| Crystal | Case | Theory | r(Sc–N_leaving) [Å] |
|---|---|---|---|
| intermediate state in Sc-N bond cleavage by H<sub>3</sub>PO<sub>4</sub>(aq) in ScN modeled as the cluster ScCl<sub>2</sub>(H<sub>2</sub>O)-NHSc(OH)<sub>2</sub>(H<sub>2</sub>O) | 3 further explicit waters, etchant at 1 mol/L, a path on which the metal first binds the new group; at this point: with the bond whole and a new group other than water on the metal | B3LYP-D4/C-PCM | 2.226 |